At the HSE06 at r²SCAN's lattice level, C on O's site next to Y on Hf's site in monoclinic HfO2 (P21/c) (charge +2, at a 3-fold site of O, C1 symmetry) shows a bond length C-O (the shortest at the defect) of 1.363 Å.